{"formula": "Y4TeS2", "sg": "R-3m", "xc": "r2SCAN+rVV10", "electronic density of states at the Fermi level N(E_F) [per eV per atom]": 0.33}